{"compound": "SrIr₂O₆", "space_group": "P3̄1m, no. 162", "method": "DFT-r2SCAN", "vibrational free energy (50 K) [meV/atom]": 66, "vibrational free energy (100 K) [meV/atom]": 64, "vibrational free energy (200 K) [meV/atom]": 54, "vibrational free energy (298 K) [meV/atom]": 36, "vibrational free energy (600 K) [meV/atom]": -54, "vibrational free energy (1000 K) [meV/atom]": -228}
{"compound": "Al₂O₃ (aluminum oxide)", "space_group": "Pbca, no. 61", "method": "DFT-r2SCAN", "vibrational free energy (50 K) [meV/atom]": 93, "vibrational free energy (100 K) [meV/atom]": 92, "vibrational free energy (200 K) [meV/atom]": 89, "vibrational free energy (298 K) [meV/atom]": 82, "vibrational free energy (600 K) [meV/atom]": 27, "vibrational free energy (1000 K) [meV/atom]": -98}
{"compound": "YCrSeO₆", "space_group": "P3̄1c, no. 163", "method": "r2SCAN+U", "vibrational free energy (50 K) [meV/atom]": 77, "vibrational free energy (100 K) [meV/atom]": 76, "vibrational free energy (200 K) [meV/atom]": 69, "vibrational free energy (298 K) [meV/atom]": 56, "vibrational free energy (600 K) [meV/atom]": -17, "vibrational free energy (1000 K) [meV/atom]": -168}
{"compound": "TiSn₉O₂₀", "space_group": "C2/m, no. 12", "method": "DFT-r2SCAN", "vibrational free energy (50 K) [meV/atom]": 71, "vibrational free energy (100 K) [meV/atom]": 70, "vibrational free energy (200 K) [meV/atom]": 63, "vibrational free energy (298 K) [meV/atom]": 48, "vibrational free energy (600 K) [meV/atom]": -31, "vibrational free energy (1000 K) [meV/atom]": -191}
{"compound": "TlAgV₂O₆", "space_group": "C2/c, no. 15", "method": "DFT-r2SCAN", "vibrational free energy (50 K) [meV/atom]": 61, "vibrational free energy (100 K) [meV/atom]": 56, "vibrational free energy (200 K) [meV/atom]": 39, "vibrational free energy (298 K) [meV/atom]": 14, "vibrational free energy (600 K) [meV/atom]": -100, "vibrational free energy (1000 K) [meV/atom]": -306}
{"compound": "Ba₂Sr(BO₃)₂", "space_group": "R3̄m, no. 166", "method": "DFT-r2SCAN", "vibrational free energy (50 K) [meV/atom]": 79, "vibrational free energy (100 K) [meV/atom]": 77, "vibrational free energy (200 K) [meV/atom]": 64, "vibrational free energy (298 K) [meV/atom]": 45, "vibrational free energy (600 K) [meV/atom]": -50, "vibrational free energy (1000 K) [meV/atom]": -228}
{"compound": "BaIn(BF₄)F₂", "space_group": "P1, no. 1", "method": "r2SCAN+rVV10", "vibrational free energy (50 K) [meV/atom]": 59, "vibrational free energy (100 K) [meV/atom]": 54, "vibrational free energy (200 K) [meV/atom]": 36, "vibrational free energy (298 K) [meV/atom]": 10, "vibrational free energy (600 K) [meV/atom]": -108, "vibrational free energy (1000 K) [meV/atom]": -320}
{"compound": "Hg₃Te₂Cl₂", "space_group": "I2₁3, no. 199", "method": "r2SCAN+rVV10", "vibrational free energy (50 K) [meV/atom]": 14, "vibrational free energy (100 K) [meV/atom]": 3, "vibrational free energy (200 K) [meV/atom]": -34, "vibrational free energy (298 K) [meV/atom]": -82, "vibrational free energy (600 K) [meV/atom]": -275, "vibrational free energy (1000 K) [meV/atom]": -591}
{"compound": "CdAlIO6", "space_group": "P-31c", "method": "DFT-r2SCAN", "vibrational free energy (50 K) [meV/atom]": 78, "vibrational free energy (100 K) [meV/atom]": 76, "vibrational free energy (200 K) [meV/atom]": 69, "vibrational free energy (298 K) [meV/atom]": 55, "vibrational free energy (600 K) [meV/atom]": -21, "vibrational free energy (1000 K) [meV/atom]": -176}
{"compound": "AgInSeS", "space_group": "Cc, no. 9", "method": "r2SCAN+rVV10", "vibrational free energy (50 K) [meV/atom]": 26, "vibrational free energy (100 K) [meV/atom]": 19, "vibrational free energy (200 K) [meV/atom]": -8, "vibrational free energy (298 K) [meV/atom]": -45, "vibrational free energy (600 K) [meV/atom]": -204, "vibrational free energy (1000 K) [meV/atom]": -472}
{"compound": "NaGe2N3", "space_group": "Cmc21", "method": "DFT-r2SCAN", "vibrational free energy (50 K) [meV/atom]": 78, "vibrational free energy (100 K) [meV/atom]": 77, "vibrational free energy (200 K) [meV/atom]": 69, "vibrational free energy (298 K) [meV/atom]": 55, "vibrational free energy (600 K) [meV/atom]": -22, "vibrational free energy (1000 K) [meV/atom]": -177}
{"compound": "C₄H₈ClLiO₂", "space_group": "P2₁2₁2₁, no. 19", "method": "r2SCAN+rVV10", "vibrational free energy (50 K) [meV/atom]": 216, "vibrational free energy (100 K) [meV/atom]": 215, "vibrational free energy (200 K) [meV/atom]": 209, "vibrational free energy (298 K) [meV/atom]": 199, "vibrational free energy (600 K) [meV/atom]": 152, "vibrational free energy (1000 K) [meV/atom]": 53}
{"compound": "Zn₂Al₃CrO₈", "space_group": "R3̄m, no. 166", "method": "r2SCAN+U", "vibrational free energy (50 K) [meV/atom]": 82, "vibrational free energy (100 K) [meV/atom]": 81, "vibrational free energy (200 K) [meV/atom]": 76, "vibrational free energy (298 K) [meV/atom]": 66, "vibrational free energy (600 K) [meV/atom]": 0.0, "vibrational free energy (1000 K) [meV/atom]": -141}
{"compound": "BaSrGaGeN", "space_group": "P2₁/m, no. 11", "method": "r2SCAN+rVV10", "vibrational free energy (50 K) [meV/atom]": 32, "vibrational free energy (100 K) [meV/atom]": 27, "vibrational free energy (200 K) [meV/atom]": 6, "vibrational free energy (298 K) [meV/atom]": -26, "vibrational free energy (600 K) [meV/atom]": -166, "vibrational free energy (1000 K) [meV/atom]": -411}
{"compound": "Zr₂Pt₂GaSb", "space_group": "I4̄2d, no. 122", "method": "DFT-r2SCAN", "vibrational free energy (50 K) [meV/atom]": 28, "vibrational free energy (100 K) [meV/atom]": 24, "vibrational free energy (200 K) [meV/atom]": 4, "vibrational free energy (298 K) [meV/atom]": -27, "vibrational free energy (600 K) [meV/atom]": -165, "vibrational free energy (1000 K) [meV/atom]": -408}
{"compound": "NiZrF₆", "space_group": "R3̄, no. 148", "method": "r2SCAN+U", "vibrational free energy (50 K) [meV/atom]": 51, "vibrational free energy (100 K) [meV/atom]": 49, "vibrational free energy (200 K) [meV/atom]": 36, "vibrational free energy (298 K) [meV/atom]": 15, "vibrational free energy (600 K) [meV/atom]": -90, "vibrational free energy (1000 K) [meV/atom]": -286}
{"compound": "MgFeGaO₄", "space_group": "Imma, no. 74", "method": "r2SCAN+U", "vibrational free energy (50 K) [meV/atom]": 71, "vibrational free energy (100 K) [meV/atom]": 70, "vibrational free energy (200 K) [meV/atom]": 64, "vibrational free energy (298 K) [meV/atom]": 51, "vibrational free energy (600 K) [meV/atom]": -25, "vibrational free energy (1000 K) [meV/atom]": -180}
{"compound": "V₅S₈ (pentavanadium octasulfide)", "space_group": "C2/m, no. 12", "method": "DFT-r2SCAN", "vibrational free energy (50 K) [meV/atom]": 47, "vibrational free energy (100 K) [meV/atom]": 45, "vibrational free energy (200 K) [meV/atom]": 34, "vibrational free energy (298 K) [meV/atom]": 14, "vibrational free energy (600 K) [meV/atom]": -87, "vibrational free energy (1000 K) [meV/atom]": -280}
{"compound": "InB₅O₈(OH)₂", "space_group": "C2, no. 5", "method": "DFT-r2SCAN", "vibrational free energy (50 K) [meV/atom]": 138, "vibrational free energy (100 K) [meV/atom]": 137, "vibrational free energy (200 K) [meV/atom]": 134, "vibrational free energy (298 K) [meV/atom]": 127, "vibrational free energy (600 K) [meV/atom]": 82, "vibrational free energy (1000 K) [meV/atom]": -21}
{"compound": "Ba₂SrUO₆", "space_group": "P2₁/c, no. 14", "method": "DFT-r2SCAN", "vibrational free energy (50 K) [meV/atom]": 46, "vibrational free energy (100 K) [meV/atom]": 43, "vibrational free energy (200 K) [meV/atom]": 27, "vibrational free energy (298 K) [meV/atom]": 2, "vibrational free energy (600 K) [meV/atom]": -114, "vibrational free energy (1000 K) [meV/atom]": -325}
{"compound": "Ba(BF₄)₂ (barium tetrafluoroborate)", "space_group": "C2/m, no. 12", "method": "DFT-r2SCAN", "vibrational free energy (50 K) [meV/atom]": 79, "vibrational free energy (100 K) [meV/atom]": 76, "vibrational free energy (200 K) [meV/atom]": 63, "vibrational free energy (298 K) [meV/atom]": 42, "vibrational free energy (600 K) [meV/atom]": -54, "vibrational free energy (1000 K) [meV/atom]": -234}
{"compound": "NiBr₂ (nickel(II) bromide)", "space_group": "R3̄m, no. 166", "method": "r2SCAN+U+rVV10", "vibrational free energy (50 K) [meV/atom]": 25, "vibrational free energy (100 K) [meV/atom]": 21, "vibrational free energy (200 K) [meV/atom]": -1, "vibrational free energy (298 K) [meV/atom]": -35, "vibrational free energy (600 K) [meV/atom]": -181, "vibrational free energy (1000 K) [meV/atom]": -434}
{"compound": "Cs3MnH5", "space_group": "I4/mcm", "method": "DFT-r2SCAN", "vibrational free energy (50 K) [meV/atom]": 76, "vibrational free energy (100 K) [meV/atom]": 71, "vibrational free energy (200 K) [meV/atom]": 51, "vibrational free energy (298 K) [meV/atom]": 23, "vibrational free energy (600 K) [meV/atom]": -95, "vibrational free energy (1000 K) [meV/atom]": -304}
{"compound": "ThNF (thorium nitride fluoride)", "space_group": "R3̄m, no. 166", "method": "DFT-r2SCAN", "vibrational free energy (50 K) [meV/atom]": 52, "vibrational free energy (100 K) [meV/atom]": 50, "vibrational free energy (200 K) [meV/atom]": 38, "vibrational free energy (298 K) [meV/atom]": 17, "vibrational free energy (600 K) [meV/atom]": -86, "vibrational free energy (1000 K) [meV/atom]": -279}
{"compound": "Na₂Ni₃(PO₄)₂(OH)₂", "space_group": "C2/m, no. 12", "method": "r2SCAN+U", "vibrational free energy (50 K) [meV/atom]": 104, "vibrational free energy (100 K) [meV/atom]": 103, "vibrational free energy (200 K) [meV/atom]": 94, "vibrational free energy (298 K) [meV/atom]": 80, "vibrational free energy (600 K) [meV/atom]": 5, "vibrational free energy (1000 K) [meV/atom]": -146}
{"compound": "CoU2O6", "space_group": "P321", "method": "r2SCAN+U", "vibrational free energy (50 K) [meV/atom]": 55, "vibrational free energy (100 K) [meV/atom]": 53, "vibrational free energy (200 K) [meV/atom]": 42, "vibrational free energy (298 K) [meV/atom]": 23, "vibrational free energy (600 K) [meV/atom]": -75, "vibrational free energy (1000 K) [meV/atom]": -261}
{"compound": "CuWO₃F₂", "space_group": "P2₁/m, no. 11", "method": "DFT-r2SCAN", "vibrational free energy (50 K) [meV/atom]": 66, "vibrational free energy (100 K) [meV/atom]": 63, "vibrational free energy (200 K) [meV/atom]": 53, "vibrational free energy (298 K) [meV/atom]": 34, "vibrational free energy (600 K) [meV/atom]": -60, "vibrational free energy (1000 K) [meV/atom]": -239}
{"compound": "Sc₃O₂F₅", "space_group": "Pnma, no. 62", "method": "DFT-r2SCAN", "vibrational free energy (50 K) [meV/atom]": 62, "vibrational free energy (100 K) [meV/atom]": 61, "vibrational free energy (200 K) [meV/atom]": 54, "vibrational free energy (298 K) [meV/atom]": 38, "vibrational free energy (600 K) [meV/atom]": -46, "vibrational free energy (1000 K) [meV/atom]": -213}
{"compound": "RbCaSb", "space_group": "P4/nmm", "method": "r2SCAN+rVV10", "vibrational free energy (50 K) [meV/atom]": 18, "vibrational free energy (100 K) [meV/atom]": 9, "vibrational free energy (200 K) [meV/atom]": -22, "vibrational free energy (298 K) [meV/atom]": -64, "vibrational free energy (600 K) [meV/atom]": -239, "vibrational free energy (1000 K) [meV/atom]": -531}
{"compound": "NaScP₂S₆", "space_group": "Fdd2, no. 43", "method": "DFT-r2SCAN", "vibrational free energy (50 K) [meV/atom]": 48, "vibrational free energy (100 K) [meV/atom]": 45, "vibrational free energy (200 K) [meV/atom]": 30, "vibrational free energy (298 K) [meV/atom]": 6, "vibrational free energy (600 K) [meV/atom]": -107, "vibrational free energy (1000 K) [meV/atom]": -314}
{"compound": "BaSr₅O₆", "space_group": "C2/m, no. 12", "method": "DFT-r2SCAN", "vibrational free energy (50 K) [meV/atom]": 39, "vibrational free energy (100 K) [meV/atom]": 36, "vibrational free energy (200 K) [meV/atom]": 21, "vibrational free energy (298 K) [meV/atom]": -4, "vibrational free energy (600 K) [meV/atom]": -123, "vibrational free energy (1000 K) [meV/atom]": -340}
{"compound": "Cu3In2(PO4)4", "space_group": "P21/c", "method": "DFT-r2SCAN", "vibrational free energy (50 K) [meV/atom]": 87, "vibrational free energy (100 K) [meV/atom]": 86, "vibrational free energy (200 K) [meV/atom]": 77, "vibrational free energy (298 K) [meV/atom]": 63, "vibrational free energy (600 K) [meV/atom]": -14, "vibrational free energy (1000 K) [meV/atom]": -167}